Relaxed structures from a DFT study of interstitial Cl at the Frank partial of vacancy type in Si (Fd-3m)

They can include metastable forms and reference structures, such as a clean host or a free molecule. Learned potentials proposed many of the starting structures, and made any amorphous part.

The defect in the dipole's cell (ClSi616, charge -1), relaxed in r2SCAN:
617
Lattice="21.269 -20.057 -2.2998 19.0102 20.057 1.6686 0 0 15.3992" pbc="T T T"
Si 29.567 -3.296 -0.652
Si 31.865 -7.084 -0.563
Si 34.038 -6.076 -0.597
Si 34.066 -3.692 -0.632
Si 36.28 -2.785 -0.623
Si 22.992 -13.394 -0.359
Si 23.024 -11.046 -0.365
Si 29.715 -10.624 -0.449
Si 25.252 -10.189 -0.396
Si 25.283 -7.837 -0.398
Si 20.751 -7.286 -0.358
Si 27.47 -6.862 -0.441
Si 20.738 -4.982 -0.355
Si 27.487 -4.504 -0.434
Si 22.939 -4.217 -0.366
Si 18.604 -1.131 -0.369
Si 18.437 -17.271 -0.333
Si 20.709 -16.524 -0.342
Si 20.737 -14.175 -0.337
Si 16.234 -13.241 -0.297
Si 16.227 -10.894 -0.291
Si 18.505 -10.307 -0.328
Si 18.513 -7.995 -0.336
Si 14.022 -6.86 -0.29
Si 14.039 -4.528 -0.327
Si 16.347 -4.159 -0.344
Si 22.758 -1.937 -0.296
Si 11.758 -9.681 -0.191
Si 11.73 -7.298 -0.159
Si 24.864 -1.121 -0.225
Si 7.352 -6.034 -0.079
Si 24.876 1.149 -0.139
Si 7.387 -3.623 -0.039
Si 9.658 -2.875 -0.045
Si 2.815 -0.384 0.046
Si 27.161 1.349 0.028
Si 7.308 0.437 0.133
Si 9.545 -0.346 0.245
Si 30.831 -0.559 1.011
Si 33.119 -0.549 1.209
Si 30.733 -3.946 1.314
Si 32.948 -2.961 1.304
Si 13.184 -1.356 1.278
Si 39.704 -0.379 1.309
Si 37.46 0.4 1.286
Si 30.716 -6.365 1.362
Si 15.462 -1.132 1.433
Si 30.697 3.76 1.416
Si 33.022 3.821 1.374
Si 32.976 6.214 1.413
Si 26.363 -13.278 1.537
Si 26.394 -10.908 1.524
Si 28.571 -9.917 1.481
Si 28.615 -7.541 1.473
Si 24.127 -7.16 1.536
Si 24.123 -4.832 1.548
Si 26.316 -3.908 1.522
Si 15.438 1.133 1.528
Si 28.535 7.435 1.5
Si 28.51 9.804 1.526
Si 21.857 -17.291 1.58
Si 24.114 -16.497 1.572
Si 17.321 -14.106 1.621
Si 24.136 -14.139 1.563
Si 19.599 -13.417 1.595
Si 19.626 -11.077 1.594
Si 21.88 -10.321 1.566
Si 15.123 -10.055 1.646
Si 21.899 -7.989 1.563
Si 15.117 -7.717 1.631
Si 17.408 -7.223 1.594
Si 17.427 -4.927 1.582
Si 19.647 -4.217 1.574
Si 12.966 -3.641 1.597
Si 19.617 -1.912 1.566
Si 21.76 -1.146 1.627
Cl 30.229 1.65 1.566
Si 17.547 1.952 1.601
Si 26.254 4.59 1.646
Si 26.262 6.926 1.615
Si 21.796 10.362 1.65
Si 24.076 10.988 1.617
Si 24.091 13.35 1.627
Si 12.848 -10.588 1.721
Si 26.062 -1.621 1.701
Si 21.724 1.155 1.672
Si 17.361 4.23 1.676
Si 23.952 4.191 1.658
Si 12.77 4.42 1.738
Si 19.562 5.007 1.666
Si 19.546 7.314 1.674
Si 14.985 7.804 1.711
Si 21.784 8.042 1.654
Si 15.017 10.163 1.712
Si 17.244 11.043 1.684
Si 17.276 13.396 1.682
Si 19.53 14.187 1.663
Si 19.56 16.537 1.671
Si 21.832 17.291 1.664
Si 8.407 -6.967 1.833
Si 10.656 -6.349 1.792
Si 10.661 -3.935 1.839
Si 23.872 1.917 1.765
Si 12.795 6.795 1.751
Si 10.557 10.577 1.763
Si 3.973 -3.55 1.913
Si 6.242 -2.796 1.903
Si 3.988 2.793 1.947
Si 10.689 3.141 1.932
Si 6.223 3.648 1.936
Si 6.235 6.036 1.91
Si 8.411 7.035 1.876
Si 6.19 -0.387 2.033
Si 27.703 0.038 1.995
Si 3.952 0.403 1.983
Si 10.563 0.68 2.227
Si 29.653 -0.949 2.997
Si 12.607 -0.11 3.145
Si 34.065 -3.694 3.25
Si 36.284 -2.786 3.232
Si 36.33 -0.389 3.202
Si 34.1 0.417 3.165
Si 31.863 -7.08 3.291
Si 34.037 -6.081 3.266
Si 29.544 -3.335 3.272
Si 34.036 2.846 3.292
Si 36.306 3.582 3.268
Si 29.715 -10.62 3.4
Si 27.467 -6.872 3.414
Si 27.47 -4.518 3.436
Si 16.46 -1.89 3.379
Si 14.228 1.589 3.447
Si 31.88 7.093 3.369
Si 18.44 -17.273 3.517
Si 20.711 -16.524 3.508
Si 20.739 -14.175 3.515
Si 22.994 -13.395 3.492
Si 23.024 -11.046 3.487
Si 18.483 -10.332 3.524
Si 25.251 -10.192 3.456
Si 18.501 -8.013 3.516
Si 25.279 -7.841 3.455
Si 20.743 -7.296 3.493
Si 20.737 -4.988 3.496
Si 14.038 -4.528 3.524
Si 16.346 -4.158 3.506
Si 22.94 -4.218 3.485
Si 18.603 -1.13 3.481
Si 18.559 1.169 3.528
Si 29.603 4.249 3.464
Si 29.601 6.599 3.461
Si 25.172 7.786 3.547
Si 25.168 10.131 3.536
Si 27.434 10.711 3.474
Si 16.184 -13.305 3.554
Si 16.2 -10.941 3.561
Si 14.021 -6.859 3.562
Si 22.764 -1.935 3.556
Si 24.874 -1.115 3.62
Si 20.704 1.938 3.587
Si 27.333 3.694 3.559
Si 13.972 3.872 3.638
Si 20.658 4.244 3.588
Si 16.163 4.821 3.611
Si 22.874 4.965 3.583
Si 16.154 7.148 3.628
Si 22.886 7.265 3.576
Si 18.381 7.996 3.604
Si 18.397 10.329 3.604
Si 13.877 10.88 3.643
Si 20.651 11.1 3.58
Si 13.909 13.253 3.631
Si 20.678 13.44 3.583
Si 16.129 14.138 3.609
Si 22.954 14.145 3.561
Si 16.154 16.503 3.604
Si 18.411 17.301 3.599
Si 11.759 -9.68 3.666
Si 11.73 -7.299 3.694
Si 24.891 1.158 3.702
Si 11.658 7.487 3.688
Si 11.7 9.872 3.682
Si 7.351 -6.034 3.774
Si 7.387 -3.622 3.813
Si 9.658 -2.876 3.806
Si 27.183 1.375 3.84
Si 9.556 6.311 3.8
Si 2.816 -0.383 3.897
Si 0.57 0.39 3.874
Si 7.362 2.869 3.864
Si 9.543 3.886 3.85
Si 7.307 0.438 3.983
Si 9.543 -0.346 4.095
Si 30.736 0.302 4.879
Si 32.979 -0.443 5.044
Si 32.916 -2.887 5.15
Si 13.183 -1.356 5.127
Si 37.461 0.4 5.137
Si 30.733 -6.367 5.23
Si 30.748 -3.957 5.193
Si 39.704 -0.38 5.161
Si 30.62 2.928 5.2
Si 32.885 3.679 5.224
Si 28.581 -9.907 5.336
Si 28.621 -7.524 5.331
Si 15.461 -1.132 5.282
Si 32.917 6.102 5.266
Si 21.859 -17.288 5.431
Si 24.116 -16.494 5.423
Si 24.14 -14.134 5.414
Si 19.593 -13.421 5.443
Si 26.368 -13.271 5.389
Si 19.623 -11.081 5.444
Si 26.399 -10.899 5.376
Si 21.878 -10.32 5.416
Si 21.9 -7.987 5.414
Si 17.398 -7.234 5.443
Si 24.128 -7.151 5.388
Si 17.422 -4.936 5.431
Si 24.123 -4.822 5.404
Si 19.642 -4.223 5.424
Si 26.312 -3.881 5.381
Si 12.965 -3.641 5.448
Si 19.615 -1.917 5.414
Si 15.439 1.133 5.375
Si 17.548 1.952 5.447
Si 28.527 7.458 5.4
Si 28.507 9.818 5.4
Si 17.315 -14.118 5.469
Si 15.106 -10.081 5.494
Si 15.107 -7.736 5.48
Si 26.086 -1.584 5.544
Si 21.759 -1.149 5.475
Si 21.725 1.153 5.517
Si 17.36 4.23 5.526
Si 23.955 4.189 5.506
Si 26.259 4.576 5.491
Si 19.561 5.007 5.516
Si 26.259 6.917 5.467
Si 19.545 7.314 5.523
Si 21.783 8.042 5.504
Si 21.796 10.362 5.5
Si 17.244 11.043 5.534
Si 24.075 10.988 5.47
Si 24.09 13.349 5.478
Si 17.275 13.396 5.531
Si 19.53 14.187 5.513
Si 19.56 16.537 5.52
Si 21.831 17.291 5.514
Si 12.832 -10.627 5.569
Si 10.655 -6.35 5.643
Si 23.873 1.914 5.607
Si 12.77 4.42 5.587
Si 12.795 6.796 5.601
Si 14.985 7.805 5.562
Si 15.017 10.164 5.563
Si 10.56 10.582 5.614
Si 8.405 -6.964 5.689
Si 10.66 -3.935 5.69
Si 8.413 7.039 5.727
Si 3.972 -3.55 5.764
Si 6.24 -2.794 5.753
Si 27.703 0.126 5.845
Si 3.953 0.405 5.834
Si 3.989 2.795 5.797
Si 10.69 3.143 5.782
Si 6.225 3.65 5.786
Si 6.237 6.04 5.76
Si 6.19 -0.386 5.883
Si 10.565 0.681 6.076
Si 29.733 -0.688 6.778
Si 36.316 -0.391 7.046
Si 12.609 -0.109 6.994
Si 34.08 0.405 6.995
Si 34.036 -6.054 7.112
Si 34.047 -3.658 7.085
Si 29.596 -3.161 7.086
Si 36.277 -2.787 7.076
Si 34.028 2.822 7.123
Si 36.297 3.574 7.115
Si 31.87 -7.082 7.152
Si 16.457 -1.894 7.226
Si 29.622 3.988 7.182
Si 29.618 6.418 7.249
Si 31.862 7.042 7.207
Si 22.995 -13.388 7.341
Si 23.03 -11.037 7.335
Si 29.717 -10.62 7.256
Si 25.26 -10.172 7.305
Si 25.296 -7.813 7.305
Si 20.738 -7.299 7.343
Si 27.487 -6.815 7.264
Si 20.73 -4.992 7.347
Si 27.517 -4.436 7.278
Si 22.932 -4.222 7.337
Si 18.6 -1.133 7.328
Si 14.23 1.588 7.295
Si 27.433 10.715 7.335
Si 18.435 -17.272 7.365
Si 20.708 -16.522 7.357
Si 20.739 -14.172 7.363
Si 16.18 -13.314 7.401
Si 16.195 -10.951 7.409
Si 18.479 -10.337 7.373
Si 18.497 -8.018 7.365
Si 14.016 -6.868 7.409
Si 14.035 -4.535 7.372
Si 16.342 -4.163 7.355
Si 22.766 -1.94 7.401
Si 18.557 1.167 7.374
Si 20.702 1.936 7.432
Si 27.323 3.674 7.418
Si 20.657 4.243 7.436
Si 22.875 4.963 7.432
Si 22.884 7.263 7.426
Si 25.171 7.78 7.397
Si 25.168 10.127 7.387
Si 20.65 11.1 7.43
Si 20.677 13.439 7.433
Si 22.953 14.145 7.411
Si 18.411 17.299 7.449
Si 11.754 -9.697 7.509
Si 11.725 -7.311 7.541
Si 24.877 -1.123 7.467
Si 13.974 3.87 7.486
Si 16.164 4.821 7.462
Si 16.155 7.147 7.478
Si 11.659 7.486 7.54
Si 18.381 7.996 7.453
Si 11.698 9.872 7.534
Si 18.397 10.329 7.454
Si 13.877 10.876 7.497
Si 13.91 13.248 7.489
Si 16.131 14.136 7.461
Si 16.156 16.501 7.455
Si 7.348 -6.024 7.622
Si 24.851 1.145 7.561
Si 7.385 -3.616 7.661
Si 9.658 -2.873 7.655
Si 2.816 -0.383 7.748
Si 0.572 0.392 7.724
Si 27.129 1.377 7.717
Si 7.362 2.869 7.715
Si 9.543 3.885 7.701
Si 9.555 6.31 7.651
Si 7.308 0.439 7.833
Si 9.545 -0.344 7.945
Si 30.736 0.356 8.773
Si 32.969 -0.429 8.897
Si 30.741 -3.903 9.018
Si 32.911 -2.871 9.007
Si 13.183 -1.356 8.975
Si 39.7 -0.379 9.008
Si 37.454 0.399 8.983
Si 30.725 -6.335 9.068
Si 15.461 -1.132 9.13
Si 30.618 2.906 9.069
Si 32.885 3.658 9.066
Si 32.915 6.081 9.11
Si 26.367 -13.268 9.237
Si 26.4 -10.894 9.225
Si 28.578 -9.898 9.183
Si 28.622 -7.511 9.176
Si 24.131 -7.147 9.236
Si 24.129 -4.819 9.249
Si 26.321 -3.874 9.226
Si 15.441 1.133 9.224
Si 28.548 7.371 9.195
Si 28.515 9.762 9.226
Si 21.858 -17.288 9.278
Si 24.115 -16.493 9.271
Si 17.314 -14.117 9.317
Si 24.139 -14.133 9.262
Si 19.593 -13.419 9.292
Si 19.623 -11.08 9.292
Si 21.879 -10.318 9.265
Si 15.105 -10.083 9.341
Si 21.901 -7.985 9.262
Si 15.105 -7.738 9.328
Si 17.396 -7.236 9.292
Si 17.418 -4.938 9.28
Si 19.637 -4.225 9.273
Si 12.964 -3.641 9.295
Si 19.612 -1.919 9.261
Si 21.756 -1.152 9.319
Si 17.551 1.951 9.297
Si 26.257 4.569 9.345
Si 26.263 6.906 9.314
Si 21.795 10.36 9.35
Si 24.074 10.985 9.318
Si 24.09 13.349 9.328
Si 12.83 -10.631 9.414
Si 26.078 -1.584 9.401
Si 21.705 1.15 9.369
Si 17.362 4.228 9.375
Si 23.953 4.184 9.356
Si 12.772 4.417 9.437
Si 19.563 5.006 9.367
Si 12.798 6.791 9.45
Si 19.544 7.313 9.373
Si 14.986 7.801 9.412
Si 21.782 8.041 9.354
Si 15.02 10.16 9.415
Si 17.245 11.042 9.385
Si 17.277 13.395 9.382
Si 19.53 14.187 9.363
Si 19.56 16.537 9.371
Si 21.832 17.292 9.364
Si 8.405 -6.966 9.523
Si 10.654 -6.35 9.488
Si 10.66 -3.936 9.537
Si 23.847 1.912 9.464
Si 10.563 10.576 9.471
Si 3.973 -3.549 9.613
Si 6.241 -2.793 9.604
Si 3.99 2.795 9.648
Si 10.69 3.14 9.631
Si 6.225 3.651 9.637
Si 6.238 6.04 9.611
Si 8.415 7.038 9.579
Si 6.191 -0.385 9.734
Si 27.692 0.123 9.705
Si 3.954 0.405 9.684
Si 10.565 0.68 9.927
Si 29.72 -0.683 10.649
Si 12.61 -0.11 10.844
Si 34.049 -3.658 10.936
Si 29.595 -3.166 10.94
Si 36.279 -2.785 10.929
Si 36.315 -0.391 10.896
Si 34.078 0.407 10.852
Si 31.873 -7.086 10.979
Si 34.035 -6.057 10.957
Si 34.026 2.825 10.978
Si 36.295 3.575 10.966
Si 29.621 3.98 11.048
Si 31.862 7.036 11.049
Si 29.716 -10.62 11.098
Si 27.486 -6.817 11.113
Si 27.518 -4.44 11.127
Si 16.46 -1.891 11.076
Si 14.232 1.587 11.145
Si 29.618 6.41 11.093
Si 18.438 -17.271 11.213
Si 20.711 -16.521 11.207
Si 20.741 -14.171 11.211
Si 22.996 -13.388 11.19
Si 23.03 -11.037 11.184
Si 18.482 -10.334 11.221
Si 25.259 -10.173 11.154
Si 18.498 -8.015 11.213
Si 25.295 -7.815 11.152
Si 20.739 -7.298 11.191
Si 20.73 -4.992 11.193
Si 14.036 -4.529 11.221
Si 16.344 -4.159 11.204
Si 22.932 -4.223 11.181
Si 22.754 -1.942 11.249
Si 18.603 -1.132 11.177
Si 18.554 1.168 11.228
Si 25.173 7.774 11.244
Si 25.169 10.123 11.234
Si 27.433 10.712 11.152
Si 16.183 -13.306 11.251
Si 16.198 -10.943 11.258
Si 14.019 -6.861 11.256
Si 24.861 -1.123 11.316
Si 20.698 1.936 11.29
Si 27.32 3.669 11.275
Si 13.973 3.869 11.337
Si 20.66 4.242 11.288
Si 16.165 4.818 11.311
Si 22.88 4.96 11.284
Si 16.156 7.144 11.328
Si 22.886 7.261 11.274
Si 18.381 7.995 11.304
Si 18.398 10.328 11.304
Si 13.879 10.881 11.343
Si 20.651 11.1 11.28
Si 13.91 13.259 11.332
Si 20.678 13.439 11.283
Si 16.132 14.137 11.309
Si 22.953 14.146 11.26
Si 16.152 16.502 11.303
Si 18.409 17.301 11.298
Si 11.756 -9.685 11.351
Si 11.728 -7.302 11.386
Si 24.837 1.145 11.41
Si 11.664 7.479 11.389
Si 11.707 9.861 11.383
Si 7.352 -6.034 11.468
Si 7.388 -3.622 11.51
Si 9.659 -2.876 11.505
Si 9.559 6.308 11.501
Si 2.816 -0.382 11.596
Si 0.569 0.393 11.571
Si 27.113 1.374 11.569
Si 7.363 2.869 11.564
Si 9.546 3.884 11.55
Si 7.309 0.437 11.684
Si 9.545 -0.347 11.795
Si 30.732 0.331 12.645
Si 30.759 -3.962 12.845
Si 13.185 -1.357 12.826
Si 32.976 -0.443 12.752
Si 37.456 0.401 12.83
Si 30.735 -6.37 12.901
Si 32.919 -2.881 12.863
Si 39.701 -0.379 12.857
Si 30.619 2.931 12.95
Si 32.884 3.676 12.915
Si 28.579 -9.908 13.03
Si 28.623 -7.526 13.021
Si 15.464 -1.132 12.981
Si 32.916 6.098 12.96
Si 28.529 7.441 13
Si 21.858 -17.289 13.129
Si 24.115 -16.495 13.121
Si 24.138 -14.135 13.112
Si 19.598 -13.416 13.14
Si 26.366 -13.272 13.087
Si 19.627 -11.076 13.14
Si 26.398 -10.901 13.072
Si 21.881 -10.318 13.113
Si 21.901 -7.985 13.11
Si 17.404 -7.226 13.141
Si 24.129 -7.151 13.084
Si 17.424 -4.93 13.129
Si 24.123 -4.823 13.096
Si 19.644 -4.22 13.122
Si 26.313 -3.885 13.07
Si 12.966 -3.642 13.146
Si 19.614 -1.914 13.112
Si 15.439 1.133 13.077
Si 28.506 9.807 13.054
Si 17.321 -14.106 13.166
Si 15.117 -10.061 13.189
Si 15.112 -7.721 13.176
Si 26.053 -1.597 13.249
Si 21.758 -1.149 13.172
Si 21.712 1.152 13.225
Si 17.548 1.951 13.151
Si 17.361 4.229 13.226
Si 23.961 4.185 13.211
Si 26.269 4.564 13.208
Si 19.562 5.006 13.216
Si 26.264 6.908 13.165
Si 19.546 7.313 13.223
Si 21.784 8.041 13.203
Si 21.796 10.361 13.199
Si 17.245 11.042 13.234
Si 24.076 10.987 13.165
Si 24.09 13.349 13.176
Si 17.277 13.396 13.232
Si 19.531 14.187 13.213
Si 19.559 16.538 13.219
Si 21.831 17.292 13.213
Si 12.841 -10.597 13.26
Si 10.656 -6.35 13.338
Si 23.857 1.912 13.322
Si 12.771 4.416 13.287
Si 12.798 6.791 13.302
Si 14.987 7.802 13.261
Si 15.02 10.16 13.261
Si 10.565 10.575 13.308
Si 8.408 -6.968 13.377
Si 10.661 -3.935 13.388
Si 8.414 7.038 13.425
Si 3.972 -3.55 13.462
Si 6.241 -2.797 13.452
Si 27.676 0.096 13.54
Si 3.953 0.404 13.532
Si 3.99 2.795 13.495
Si 10.692 3.14 13.483
Si 6.225 3.651 13.485
Si 6.237 6.041 13.46
Si 6.19 -0.388 13.582
Si 10.566 0.678 13.776
Si 29.678 -0.904 14.375
Si 36.324 -0.387 14.746
Si 12.609 -0.112 14.694
Si 34.088 0.41 14.692
Si 34.033 2.84 14.818
Si 36.304 3.581 14.816
Si 29.589 4.2 14.81
Si 16.46 -1.89 14.928
Si 29.594 6.564 14.904
Si 31.871 7.081 14.89
Si 14.23 1.587 14.997
Si 27.435 10.709 15.01
Si 18.556 1.168 15.08
Si 20.7 1.937 15.141
Si 27.337 3.668 15.148
Si 20.658 4.244 15.137
Si 22.876 4.965 15.131
Si 22.888 7.264 15.124
Si 25.174 7.785 15.091
Si 25.169 10.13 15.082
Si 20.651 11.1 15.129
Si 20.678 13.439 15.133
Si 22.954 14.145 15.109
Si 18.41 17.3 15.147
Si 13.973 3.87 15.188
Si 16.164 4.82 15.161
Si 16.155 7.147 15.178
Si 11.659 7.484 15.238
Si 18.382 7.996 15.153
Si 11.699 9.87 15.232
Si 18.398 10.329 15.154
Si 13.876 10.876 15.189
Si 13.91 13.249 15.175
Si 16.131 14.137 15.16
Si 16.155 16.502 15.152
Si 9.555 6.308 15.349
Si 0.57 0.392 15.421
Si 7.361 2.868 15.414
Si 9.542 3.884 15.4
